r2SCAN meta-GGA predicts that Mn$_2$CuAl$_3$ in P4/mmm, no. 123 has a shear modulus of 73.7 GPa, a Young's modulus of 181 GPa, a Poisson ratio of 0.23, a density of 5.21 g/cm³, a hydrostatic bulk modulus of 110 GPa and a universal anisotropy index of 1.8.
r2SCAN+rVV10 predicts that Sr(OH)Cl·4H2O in P-1 has a shear modulus of 13.4 GPa, a Young's modulus of 35.6 GPa, a Poisson ratio of 0.33, a density of 2.28 g/cm³, a hydrostatic bulk modulus of 34.2 GPa and a universal anisotropy index of 2.2.
r2SCAN meta-GGA gives VNi$_6$In in P4/mmm, no. 123 a shear modulus of 96.8 GPa, a Young's modulus of 251 GPa, a Poisson ratio of 0.29, a density of 9.20 g/cm³, a hydrostatic bulk modulus of 203 GPa and a universal anisotropy index of 0.54.
r2SCAN meta-GGA gives Sr$_2$VO$_4$Cl in Pbcm, no. 57 a shear modulus of 33.4 GPa, a Young's modulus of 83.3 GPa, a Poisson ratio of 0.25, a density of 3.83 g/cm³, a hydrostatic bulk modulus of 54.7 GPa and a universal anisotropy index of 0.40.
r2SCAN meta-GGA predicts that Mg$_4$AgGa$_5$ in P4/mmm, no. 123 has a shear modulus of 23.3 GPa, a Young's modulus of 61.9 GPa, a Poisson ratio of 0.33, a density of 5.11 g/cm³, a hydrostatic bulk modulus of 60.2 GPa and a universal anisotropy index of 0.59.
r2SCAN meta-GGA gives Nb$_2$MoRh$_9$ in P4/mmm, no. 123 a shear modulus of 161 GPa, a Young's modulus of 405 GPa, a Poisson ratio of 0.26, a density of 11.7 g/cm³, a hydrostatic bulk modulus of 280 GPa and a universal anisotropy index of 0.27.
r2SCAN+rVV10 predicts that Cd3Se2S in Cc has a shear modulus of 15.0 GPa, a Young's modulus of 41.3 GPa, a Poisson ratio of 0.38, a density of 5.36 g/cm³, a hydrostatic bulk modulus of 57.0 GPa and a universal anisotropy index of 1.4.
r2SCAN meta-GGA gives La$_5$TaN$_6$ in C2/m, no. 12 a shear modulus of 76.0 GPa, a Young's modulus of 194 GPa, a Poisson ratio of 0.28, a density of 8.05 g/cm³, a hydrostatic bulk modulus of 147 GPa and a universal anisotropy index of 0.06.